Calculated properties

At the DFT-PBEsol level, nickel monoaluminide [Pm-3m] (relaxed [111] tensile loading at a fixed hydrostatic pressure of −2 GPa, stress and strain measured from equilibrium at that pressure) shows a σ_true (tension, ε = 1%) of 2.75 GPa, a σ_true (tension, ε = 2.5%) of 6.41 GPa, a σ_true (tension, ε = 5%) of 11.5 GPa, a σ_true (tension, ε = 7.5%) of 15.3 GPa and a σ_true (tension, ε = 10%) of 18.1 GPa.
At the DFT-r2SCAN level, an ordered alloy with Si on 1 of 8 N sites in GaN [P63mc] (wurtzite structure, neutral Ga8N7Si cell of symmetry P3m1, in tension along [0001], other stresses relaxed) shows a σ_true (tension, ε = 1%) of 2.95 GPa, a σ_true (tension, ε = 2.5%) of 7.30 GPa, a σ_true (tension, ε = 5%) of 14.0 GPa, a σ_true (tension, ε = 7.5%) of 19.4 GPa, a σ_true (tension, ε = 8.8%) of 21.0 GPa and a σ_true (tension, ε = 9.6%) of 21.7 GPa.
According to RPBE, wolfram [Im-3m] (relaxed [111] tensile loading at a fixed hydrostatic pressure of −2 GPa, stress and strain measured from equilibrium at that pressure) has a σ_true (tension, ε = 1%) of 3.43 GPa, a σ_true (tension, ε = 2.5%) of 7.92 GPa, a σ_true (tension, ε = 5%) of 14.1 GPa, a σ_true (tension, ε = 7.5%) of 19.4 GPa, a σ_true (tension, ε = 10%) of 23.1 GPa and a σ_true (tension, ε = 12.5%) of 26.5 GPa.
According to DFT-PBEsol, Pd2Al3 [P-3m1] (D513 structure, in tension along [0001], other stresses relaxed) has a σ_true (tension, ε = 1%) of 2.23 GPa, a σ_true (tension, ε = 2.5%) of 5.25 GPa, a σ_true (tension, ε = 5%) of 9.03 GPa, a σ_true (tension, ε = 7.5%) of 11.7 GPa, a σ_true (tension, ε = 10%) of 13.6 GPa and a σ_true (tension, ε = 12.5%) of 14.9 GPa.
At the RPBE level, silicon(IV) oxide [P3_121] (α-quartz phase, strained along the (11-20) normal, zero transverse strain) (remark: past the peak, where the crystal may have given way) shows a σ_true (tension, ε = 26.2%) of 30.7 GPa.
At the DFT-r2SCAN level, copper [Fm-3m] (under [210] uniaxial tensile stress) shows a σ_true (tension, ε = 10%) of 5.10 GPa.
According to DFT-r2SCAN, ordered Sc-for-Ga substitution (1 per 8 Ga sites) in gallium monoarsenide [F-43m] (Ga7ScAs8 (F-43m), uncharged cell, stretched in the [111] direction with all other strains free to relax) has a σ_true (tension, ε = 14.1%) of 10.7 GPa, a σ_true (tension, ε = 15%) of 10.6 GPa, a σ_true (tension, ε = 15.6%) of 10.5 GPa, a σ_true (tension, ε = 16.2%) of 10.2 GPa and a σ_true (tension, ε = 17.5%) of 8.90 GPa.
At the RPBE level, carborundum [P6_3mc] (4H polytype, uniaxial strain perpendicular to (0001), fixed lateral lattice parameters) shows a σ_true (tension, ε = 16.5%) of 41.9 GPa and a σ_true (tension, ε = 18%) of 39.5 GPa.